First-principles data

| Crystal | Symmetry | System | Theory | Remark | ΔE_sub [eV] |
|---|---|---|---|---|---|
| monoclinic Cu2ZnAl2 | P2/c, #13 | Mg_Zn, 1 out of 6 | SOGGA | doubtful: it includes the strain energy of another functional's geometry | 0.22 |